With DFT-r2SCAN, we obtain for CoNbGe2 in P4/nmm, tetragonal an electronic density of states near the Fermi level (within about 0.2 eV) of 0.484 states/eV per atom.